DFT results

DFT (r2SCAN) gives tetragonal Hf₄Ni₁₅Al (P4/mmm, #123) an average net Bader charge per Hf atom of 1.60 e, an average net Bader charge per Ni atom of -0.56 e and an average net Bader charge per Al atom of 1.96 e.